DFT results

Tl$_2$HgF$_8$ (C2/m) was studied in DFT-HSE06, where its calculated least direct gap equals 2.72 eV, its calculated band gap with spin-orbit coupling equals 2.57 eV and its calculated least direct gap with spin-orbit coupling equals 2.62 eV. Within DFT-HSE06, Mg$_3$PN (Pnma) is found to have a calculated least direct gap of 2.37 eV and a calculated band gap with spin-orbit coupling of 2.37 eV. Within DFT-HSE06, AgBi$_2$RhO$_6$ (R3) is found to have a calculated least direct gap of 0.94 eV, a calculated band gap with spin-orbit coupling of 0.86 eV and a calculated least direct gap with spin-orbit coupling of 0.89 eV. Within DFT-r2SCAN, Na$_2$BiSbS$_4$ (P2/m) is found to have a calculated least direct gap of 1.61 eV and a calculated band gap with spin-orbit coupling of 1.05 eV.